CsGeSb [P3m1, #156]; BEEF-vdW; bulk modulus: 22 GPa
MgZn₄Se₅ [I4̄m2, #119], -3% (001) biaxial strain; DFT (r2SCAN); lattice constant a: 3.920 Å; lattice constant c: 29.67 Å; density: 4.958 g/cm³; mean distance to the nearest neighbour: 2.449 Å; shortest distance from Mg to its first shell of neighbours: 2.536 Å; longest distance from Mg to its first shell of neighbours: 2.536 Å
WNi₃Zn₂ [P4/mmm, #123]; rev-vdW-DF2; volume: 12.3 Å³ per atom
Sc₂AgF₈ [C2/m, #12]; hybrid DFT (HSE06); volume: 12.9 Å³ per atom
SnSe₂ [I4̄2d, #122], uniaxial strain ∥ [110]: -1.5%; vdW-DF2 (remark: doubtful: it relaxed to a cell whose proportions differ from the given one's by over 8%); energy relative to the unstrained cell: 0.301 meV/atom; uniaxial stress, positive in tension: -0.188 GPa
Pb₄ZnS₃Se₂ [R3m, #160], at the lattice parameters of Pb₄CdS₃Se₂; MACE-MPA-0 (machine-learned potential); lowest optical phonon at the zone centre (negative if imaginary): -43.91 cm⁻¹
Ga₄As₃Sb [R3m, #160]; B3LYP; calculated smallest direct gap: 0.581 eV [lab value: GaAs0.75Sb0.25 (alloy, F-43m): band gap 1.08 eV (film, 300 K, photoemission)]
Hf₃PtZn₂ [P3̄m1, #164]; hybrid DFT (HSE06); formation energy: -0.42 eV per atom
HfTiS₄ [P3̄m1, #164], +3.6% (0001) biaxial strain; HSE06+D3(BJ); calculated smallest direct gap: 1.092 eV
LuSF [Cmcm, #63]; DFT (r2SCAN); density: 7.822 g/cm³; mean distance to the nearest neighbour: 2.447 Å; mean distance from Lu to its 3 nearest neighbours: 2.219 Å [lab value: LuSF (hexagonal β, P63/mmc): density 6.73 g/cm³ (X-ray density)]
Ti₄CoSi [I422, #97]; GAM; formation energy: -0.47 eV per atom
In₂Al₂AsP₃ [R3m, #160]; DFT (r2SCAN); volume: 23.6 Å³ per atom
Ta₃InC [Cmcm, #63]; DFT (r2SCAN) (remark: doubtful: two programs disagree under PBEsol); density: 13.87 g/cm³
CsNaS [P4/nmm, #129]; DFT (r2SCAN); formation energy: -1.30 eV per atom
Ca2SnGeS4 [P2/m], on the lattice of Ca2SnGeSe4; DFT (LDA); lowest optical phonon at the zone centre (negative if imaginary): -84.26 cm⁻¹
LiCu₃ [Pm3̄m, #221], [110], [001] shear strain component = +2.4%; LAK (remark: doubtful); mean Fermi velocity: 7.789 10⁵ m/s
defect stannite ZnIn2Se4 [I-42m]; r2SCAN+D3(BJ)-ATM; formation energy: -0.75 eV per atom
SrMgPO4F [C2/c], on the lattice of CaMgPO4F; PBEsol0; calculated smallest direct gap: 8.786 eV
GePtS₃Se [C2/m, #12]; DFT (PBEsol); bulk modulus: 54 GPa
Ba₂WMoO₈ [I4̄, #82]; DFT (PBEsol); volume: 16.4 Å³ per atom
MoGe₂C₃ [P3m1, #156], at the lattice parameters of MoSi₂C₃; MS2; density of states within about 0.2 eV of the Fermi level: 0.185 states/eV per atom
InAlGa₂AsSb₃ [Pm, #6]; DFT (PBEsol); formation energy: -0.12 eV per atom
NaCd₂GaSe₄ [I4̄, #82]; HLE17 (remark: doubtful); hole mass (harmonic mean over directions): 0.635 m_e
La2Y2O4TeSe [Amm2], -1% biaxial strain in the (001) plane; DFT (r2SCAN) (remark: without LO-TO splitting); highest zone-center phonon frequency: 587 cm⁻¹
BeMn₂O₃ [Imm2, #44]; PBEsol+SOC (remark: not the ground state); net magnetic moment: 1.67 μB per atom
PbSnO3 [R-3]; DFT (r2SCAN); formation energy: -1.62 eV per atom
BaIn₂ [Imma, #74], +0.75% (001) biaxial strain; DFT (r2SCAN); lattice constant a: 5.316 Å; lattice constant b: 8.675 Å; lattice constant c: 8.560 Å; density: 6.174 g/cm³; mean distance to the nearest neighbour: 3.187 Å; shortest distance from Ba to its first shell of neighbours: 3.563 Å
Y₂AgSi [Fm3̄m, #225]; hybrid DFT (HSE06); density of states within about 0.2 eV of the Fermi level: 0.484 states/eV per atom; mean Fermi velocity: 4.518 10⁵ m/s
ZrPtAl [P63/mmc]; DFT (r2SCAN); density: 10.06 g/cm³; mean distance to the nearest neighbour: 2.715 Å; lattice constant a: 4.506 Å; lattice constant c: 5.883 Å; mean distance from the Zr site to its 14 nearest neighbours: 2.982 Å
Li6AsSb [P-6m2]; DFT (LDA); hole mass (harmonic mean over directions): 0.422 m_e
MnAgZnIn [P4mm, #99]; hybrid DFT (HSE06); volume: 18.0 Å³ per atom
LiCa2AsO [P4/mmm]; MACE-MPA-0 (machine-learned potential); volume: 18.3 Å³ per atom